DFT results

Within r2SCAN meta-GGA, TiNbCN in R3m, #160 is found to have a density of states within about 0.2 eV of the Fermi energy of 0.337 states/eV per atom and a mean magnitude of the group velocity on the Fermi surface of 6.391 10⁵ m/s. LiLaHfTiO₆ in F-43m, #216 was studied in r2SCAN meta-GGA (remark: doubtful), where its harmonic mean of the directional hole effective masses equals 1.417 mₑ.